Calculations on a silver atom occupying a ruthenium lattice site in modified-fluorite ruthenium dioxide (substituted fraction x = 1/8) with DFT (LDA) yield an electronic density of states near the Fermi level (within about 0.4 eV) of 0.577 states/eV per atom. With HLE16, we obtain for rhombohedral Ge2 Mg1 O6 Sn1 [R3] a computed widest gap in the density of states around EF of 3.740 eV and a computed HOMO-LUMO energy gap ΔEHL of 3.740 eV.